PtFr2H2 in No. 139 was studied in MS-PBEl, where its mean electron effective mass equals 0.35 electron masses.

Within r²SCAN, a neutral Al-on-Cr antisite in CrAl in Imma (36-atom cell) (remark: doubtful) is found to have a largest shift of a host atom of 0.149 Å.

Within PET-MAD-S 1.6 (machine-learned potential), a neutral vanadium-site vacancy in Ir3VCa2 in No. 194 (supercell size: 36 atoms, reference: pure elements) is found to have a formation energy of 2.71 eV.

The (010) surface of Ba2CoN2 in C2/m (11.2 Å film) was studied in vdW-DF-cx, where its work function equals 0.93 eV.

Within PBEsol, Cd3K3OCl8 in No. 1 (distant dopant pair) is found to have a net spin moment of the cell of 2 μB and a largest spin moment on one atom of 0.751 μB.

Within HSE12s, neutral antisite titanium on the aluminum sublattice in AlRh2Ti in No. 139 (supercell size: 32 atoms) is found to have a density of states within about 0.4 eV of the Fermi level of 0.339 states/eV per atom.

Within r²SCAN, the (100) surface of SrRuNiSi2 in I-4m2 (4.0 Å film) is found to have a density of states within about 0.2 eV of the Fermi level of 0.365 states/eV per atom.

Within HSE06, MnK2GeF6 in No. 148 is found to have a largest spin moment on one atom of 4.427 μB.

Within mBEEF, the (11-20) surface of FrLuSe2 in R-3m (4.1 Å film) (remark: doubtful: it includes the strain energy of another functional's geometry) is found to have a surface energy of 0.22 J/m².

Sn3GaAl2Ag2Ba2 in No. 5 was studied in PBEsol, where its formation energy equals -0.41 eV per atom.

Within rev-vdW-DF2, a two-dimensional crystal of CoMg2Br6 in No. 162 (number of layers: 1) is found to have an electron affinity of 6.02 eV.

Bi3SbTe2 in C2/c was studied in PBEsol, where its lattice constant a equals 8.122 Å, its lattice constant b equals 13.91 Å, its lattice constant c equals 7.278 Å, its density equals 8.698 g/cm³, its mean distance to the nearest neighbour equals 3.145 Å and its β of the conventional cell equals 111.2 °.

A carbon-on-phosphorus substitution in Nb5B2P in No. 69 (1 of 4 replaced) was studied in HSE06, where its substitution energy equals 3.58 eV.

The (11-20) surface plane of ZnPtSr in No. 187 (slab thickness = 6.5 Å) was studied in HSE06 (remark: doubtful: it includes the strain energy of another functional's geometry), where its surface energy equals 0.85 J/m².

A bismuth-on-tellurium substitution (site 1 of 2) in ordered BeSe0.25Te0.75 in No. 115 (1 of 24 replaced) was studied in r2SCAN+rVV10 (remark: doubtful: it includes the strain energy of another functional's geometry), where its substitution energy equals 2.70 eV.

A neutral Zn vacancy (next to 2 Ni and 9 Zn) in NiZn6 in Cmcm (28-atom cell, Ni-rich) was studied in r2SCAN+rVV10, where its formation energy equals 0.87 eV.

Within r²SCAN, the (11-20) surface of NaGdSe2 in R-3m (6.2 Å film) is found to have a surface energy of 0.87 J/m².

Within r²SCAN, a neutral tin-site vacancy in SnNb4C2S in No. 187 (supercell size: 32 atoms) is found to have a density of states within about 0.4 eV of the Fermi level of 0.436 states/eV per atom.

Within PBEsol, LaAu2ZnAl2 in P-3m1 (remark: without LO-TO splitting) is found to have a highest zone-center phonon frequency of 293 cm⁻¹.

The (1 1 0) surface plane of Nb2Ti2ZrN5 in No. 107 (slab thickness = 6.5 Å) was studied in r2SCAN+D3(BJ), where its calculated band gap equals 0.00 eV.

Within r2SCAN+D3(BJ)-ATM, monoclinic niobium ditelluride in No. 12 is found to have a density of states within about 0.4 eV of the Fermi level of 0.429 states/eV per atom.

Al6Ni3CoRu2 in No. 156 was studied in r²SCAN, where its density of states within about 0.4 eV of the Fermi level equals 0.461 states/eV per atom.

Within SCAN, the (100) surface of AlB2PAs2 in Imm2 (3.5 Å film) is found to have an ionization potential of 5.82 eV.

The (001) surface of In2VO5 in Cmcm (10.3 Å film) was studied in HSE06, where its largest spin moment on one atom equals 0.796 μB.

The (1 1 0) surface plane of Ni4Rh in No. 87 (slab thickness = 4.0 Å) was studied in LDA, where its work function equals 4.30 eV.

Within vdW-DF-cx, MoTa2 in No. 12 is found to have a density of states within about 0.4 eV of the Fermi level of 0.860 states/eV per atom.

Within HSE06, a film with its surfaces parallel to the (001) planes of InAu3 (approximately 10 Å thick, with Sb on the outermost In sites) is found to have a calculated band gap of 0.00 eV.

Within BLYP, a gold-on-lithium substitution in Mg2BaLi2Si2 in No. 166 (1 of 14 replaced) (remark: doubtful: it includes the strain energy of another functional's geometry) is found to have a substitution energy of -0.28 eV.

Within r²SCAN, neutral hydrogen at an interstitial site in Mo3VN4 in No. 187 (supercell size: 32 atoms, reference: pure elements) is found to have a formation energy of 1.18 eV.

Within vdW-DF2, PtV3Hf2 in No. 166 is found to have a density of states within about 0.4 eV of the Fermi level of 0.944 states/eV per atom.

The (11-20) surface plane of PtSrSb in No. 187 (slab thickness = 9.0 Å) was studied in LDA, where its density of states within about 0.2 eV of the Fermi level equals 0.730 states/eV per atom.

Within LDA, the (11-20) surface of Ni2CuAl4 in R3m (5.5 Å film) (remark: doubtful: it includes the strain energy of another functional's geometry) is found to have a surface energy of 1.64 J/m².